Q: What does PBE+D3(BJ) give for ordered AlP₀.₆As₀.₄ (space group R3m) (biaxially strained by +3% in the (0001) plane)?
A: The electron effective mass is 0.34 m_0.